Calculated properties

Task: estimate the PBE result for Cu3TeS3Cl in R3m, no. 160 (+1% biaxial strain in the (11-20) plane).
Answer: strain energy Es 1.226 meV/atom and half-trace of the in-plane stress tensor (compression negative) 0.944 GPa

Task: estimate the PBE+D3(BJ) result for BiTaTe4 in Pmn21 (+0.8% biaxial strain in the (001) plane).
Answer: lattice parameter a 3.885 angstrom, b 7.525 angstrom, lattice parameter c 12.59 angstrom, crystal density 8.127 g cm⁻³, ⟨dNN⟩ 2.824 angstrom and shortest Te nearest-neighbour distance 2.697 angstrom

Task: estimate the PBEsol result for ZnMnSe2 in P-3m1, no. 164.
Answer: enthalpy of formation -0.31 eV per atom

Q: What does LDA give for ordered In0.25Ga0.75Se0.625S0.375 in P3m1, no. 156?
A: The directionally averaged hole effective mass (harmonic mean) is 0.203 m_0.

Q: What does RPBE give for Zr3Mg2O8 in P63mc, no. 186?
A: The average electron effective mass is 2.02 m_0.

Task: estimate the PBE result for HgZnTe2 in P-4m2 (-3% biaxial strain in the (110) plane) (remark: without LO-TO splitting).
Answer: highest optical phonon frequency at Γ 168 1/cm

Task: estimate the r2SCAN result for Al4AsSb3 in P-43m.
Answer: lowest optical phonon frequency at Γ (imaginary shown as negative) 75.64 1/cm

Task: estimate the MACE-MPA-0 (machine-learned potential) result for AlFe2BiO6 in R3, no. 146 (-1.5% biaxial strain in the (0001) plane).
Answer: strain energy Es 4.846 meV/atom and half-trace of the in-plane stress tensor (compression negative) -4.444 GPa

Task: estimate the PET-MAD-S 1.6 (machine-learned potential) result for SiGe5Sb8 in Pm.
Answer: enthalpy of formation 0.29 eV per atom

Task: estimate the RPBE result for BaNiF4 in Cmc21.
Answer: calculated energy band gap 1.17 eV

Task: estimate the PBEsol result for ζ-Nb4C3 (-1.5% uniaxial strain along [11-20]) (remark: doubtful: the cells may differ in a second way, such as a distortion that only some of them made, so their differences needn't come from the stated change).
Answer: lattice parameter c 30.50 angstrom, crystal density 7.970 g cm⁻³, ⟨dNN⟩ 2.170 angstrom, shortest Nb nearest-neighbour distance 2.137 angstrom, maximum distance from Nb to its first-shell neighbors 2.238 angstrom and avg. transverse strain εT 0.410 %
As measured, unstrained Nb4C3 (laitakarite type, R-3m) has a = 3.14, c = 30.1 Å.

Task: estimate the HSE06@PBE result for Y2GeSiO7 in Cm, no. 8.
Answer: calculated energy band gap 6.31 eV

Q: What does MACE-MPA-0 (machine-learned potential) give for inverse Heusler AlCoMn2 (+0.8% biaxial strain in the (001) plane)?
A: The atomic volume is 11.8 Å³/atom.

Task: estimate the r2SCAN result for In2Ga3NAs4 in R3m.
Answer: atomic volume 22.3 Å³/atom

Q: What does GFN1-xTB (tight binding) give for PbGe7 in P3m1 (at 2 GPa)?
A: The atomic volume is 25.4 Å³/atom.

Q: What does PBE give for Co3O4 in Fd-3m?
A: The magnetic moment per atom is 0.00 Bohr magnetons per atom.

Q: What does LDA give for AlI in C2/m?
A: The average DOS within approximately ±0.4 eV of the Fermi level is 0.267 states/eV per atom.

Task: estimate the LDA result for AlGa2SbAs2 in Cm, no. 8 (+2% biaxial strain in the (001) plane, other dimensions held).
Answer: average electron effective mass 0.03 m_0

Q: What does PBEsol give for IrRu3 in Imm2, no. 44 (+1.6% biaxial strain in the (100) plane)?
A: The average DOS within approximately ±0.2 eV of the Fermi level is 0.826 states/eV per atom, the mean carrier speed at the Fermi energy is 5.825 10⁵ m/s, the strain energy Es is 15.68 meV/atom and the half-trace of the in-plane stress tensor (compression negative) is 11.38 GPa.

Task: estimate the Tersoff (force field) result for GeSi2 in Imm2 (-0.8% biaxial strain in the (001) plane).
Answer: atomic volume 20.7 Å³/atom

Task: estimate the PBEsol result for In2Ga2SSe3 in P3m1 (-2% biaxial strain in the (0001) plane).
Answer: directionally averaged hole effective mass (harmonic mean) 0.412 m_0

Task: estimate the LDA result for ordered ZnS0.5Te0.5 in P-4m2, no. 115 (-2.25% biaxial strain in the (110) plane).
Answer: directionally averaged hole effective mass (harmonic mean) 0.196 m_0

Task: estimate the PET-MAD-S 1.6 (machine-learned potential) result for AlGa2P3 in Imm2 (at 8 GPa).
Answer: atomic volume 18.7 Å³/atom

Q: What does rSCAN give for fluorite-type IrO2 (remark: doubtful: it includes the strain energy of another functional's geometry)?
A: The E − E(Pa-3) is 354.6 meV/atom.